Computed values

crystal & symmetry & case & theory & remark & result \\
\hline
a-In-Ga-O (cation ratio In:Ga = 1:1) & - & In atom (with a share of the trapped electrons; neighbours O at 2.21, 2.21, 2.24 and 2.50 Å; H at 2.03 Å; nearest metal Ga at 2.71 Å; 1.71 Å from the defect) at an O vacancy with one H 2.1 Å away (charge -1; as H on metal; the missing O was bonded to 1 In and 2 Ga; the metals nearest to the vacant site are Ga at 1.4 Å, In at 1.7 Å, Ga at 2.5 Å, Ga at 3.4 Å and Ga at 3.4 Å) & LAK ΔSCF on r²SCAN geometries & not checked against measurements; a learned potential made the glass; the structure isn't a minimum in HSE06; metals trap two of the electrons, and in HSE06 such forms are almost never as stable as charge +1; without the cell's charged background, about 0.2 eV higher per unit of positive charge & In 3d XPS binding energy shift vs. the mean over In atoms in the defect-free film -0.33 eV \\
amorphous HfO2 on amorphous InGaZnO4 & - & In atom (bonded to 4 O at 2.01 to 2.18 Å; 2.4 Å from the defect's centre; 1.5 Å into the amorphous InGaZnO4 from the interface) at an O vacancy (charge 0; 2.4 Å into the amorphous InGaZnO4 from the interface) in a stack & HSE06 ΔSCF & atoms' shifts narrowly missed their lab check; one small model of the interface; includes a wider rearrangement of the stack; atoms move off their sites & In 3d CLS vs. the same atom with the defect absent 0.03 eV \\
diamond-cubic Ge & Fd-3m & As on Ge's site next to In on Ge's site, at the measured lattice, charge 0, atom: In with 3 Ge at 2.55 to 2.56 Å and 1 As at 2.62 Å, part of the defect & HSE06 ΔSCF on r²SCAN geometries & such values missed their lab check, which had only other elements; one k-point can split like atoms by about 0.3 eV & In 3d core-level shift with respect to In_Ge in the -1 charge state 0.51 eV \\
HfO$_2$ on In$_2$O$_3$ (both amorphous) & - & In atom (bonded to 4 O at 2.02 to 2.34 Å and 1 N at 2.17 Å; bonded to the added N; 2.2 Å into the amorphous In2O3 from the interface) at an O vacancy with 2 N in place of 2 O beside it (charge +3; spin moment 1 μB; 1.0 Å into the amorphous In2O3 from the interface) in a stack & PBEsol ΔSCF on HSE06 geometries & atoms' shifts narrowly missed their lab check; one small model of the interface; the mean of any spin-split line; includes a wider rearrangement of the stack; an unsure alignment; atoms move off their sites; the defect has rebonded away from its first site & In 3d CLS vs. the same atom with the defect absent 0.24 eV \\
wurtzite GaN & P63mc & In on Ga's site next to Li on Ga's site, charge -2, atom: In with 4 N at 2.06 to 2.14 Å, part of the defect & PBEsol ΔSCF on r²SCAN geometries & such values missed their lab check, which had only other elements & In 3d core-level shift with respect to In_Ga in the 0 charge state -0.91 eV \\
a-In-Zn-O (cation ratio In:Zn = 2:1) & - & In atom (neighbours O at 2.08, 2.14, 2.20, 2.28 and 2.30 Å; H at 1.91 Å; nearest metal Zn at 2.99 Å; 1.91 Å from the defect) at interstitial H (charge -1; as H on metal; nearest metals In at 1.9 Å, In at 2.0 Å, Zn at 2.9 Å, In at 3.1 Å and In at 3.1 Å) & HSE06 ΔSCF on r²SCAN geometries & not checked against measurements; a learned potential made the glass; usually not the lowest form at this charge; without the cell's charged background, about 0.2 eV higher per unit of positive charge & In 3d XPS binding energy shift vs. the mean over In atoms in the defect-free film -0.15 eV \\
amorphous oxide with a metal composition of In:Ga:Zn = 3:1:1 & - & In atom (with a share of the trapped electrons; neighbours O at 2.07, 2.24, 2.25 and 2.36 Å; nearest metal Zn at 2.56 Å; 3.49 Å from the defect) at interstitial H (charge -1; as a hydroxyl; nearest metals Zn at 2.6 Å, In at 2.9 Å, In at 2.9 Å, Ga at 3.0 Å and In at 3.1 Å) & HSE06 ΔSCF on r²SCAN geometries & not checked against measurements; a learned potential made the glass; it may ionize in a larger cell; metals trap two of the electrons, and in HSE06 such forms are almost never as stable as charge +1; without the cell's charged background, about 0.2 eV higher per unit of positive charge & In 3d XPS binding energy shift vs. the mean over In atoms in the defect-free film -0.71 eV \\
a-In-Zn-O (cation ratio In:Zn = 1:3) & - & random atom, defect-free & LAK ΔSCF on r²SCAN geometries & not checked against measurements; a learned potential made the glass & mean In 3d core-level binding-energy shift over 14 sites (relative to the In mean in the defect-free film) 0.02 eV; ΔBE(In 3d) relative to the In mean in the defect-free film (min of 14 sites) -0.29 eV; In 3d core-level binding energy shift relative to the In average in the defect-free film (maximum over 14 sites) 0.43 eV; 1σ of the In 3d CLS (N = 14 sites) 0.20 eV; In 3d core-level shift (CLS) averaged over the 5 sites with 5 O as bonded neighbours and referenced to the mean In binding energy in the defect-free film -0.04 eV; In 3d core-level shift (CLS) averaged over the 9 sites with 6 O as bonded neighbours and referenced to the mean In binding energy in the defect-free film 0.06 eV \\